Calculated properties

At the r²SCAN+rVV10 level, polar Pca2₁ Hf0.5Zr0.5O2 containing Sm on 18.8% of cation sites together with compensating O-site vacancies on 4.69% of O sites (fully relaxed, single Hf13Zr13Sm6O61 SQS) (remark: the polar phase is strongly distorted; a more distorted form of the stress-free polar phase is lower) shows an average AIM (Bader) charge of Sm of 2.20 e, an average AIM (Bader) charge of Hf of 2.72 e, an average AIM (Bader) charge of Zr of 2.67 e and an average AIM (Bader) charge of O of -1.36 e.